{"formula": "RhCuAl4", "sg": "C2/m", "xc": "r²SCAN", "mean distance d_avg of the 10 nearest atoms from the Rh site [Å]": 2.664}